Compound  Space group  Functional  F_vib(50 K) [meV per atom]  F_vib(100 K) [meV per atom]  F_vib(200 K) [meV per atom]  F_vib(298 K) [meV per atom]  F_vib(600 K) [meV per atom]  F_vib(1000 K) [meV per atom]
BaSrCa2Te4  P2/m  r2SCAN+rVV10  19  12  -16  -57  -224  -505
Sr3YCr2O8  No. 1  r2SCAN+U  59  57  47  29  -63  -243
Cu2SnS3  No. 36  r2SCAN  34  30  11  -18  -151  -385
YAsS3  No. 40  r2SCAN+rVV10  36  31  13  -16  -147  -379
CuCo2(PO4)2  No. 2  r2SCAN+U  87  85  78  64  -11  -163
Mg2ZnAs2  P3m1  r2SCAN  31  27  8  -22  -157  -395
Al4SnO7  No. 31  r2SCAN  84  83  75  61  -13  -164
C7H6FNO4  No. 15  r2SCAN+rVV10  190  189  183  173  124  20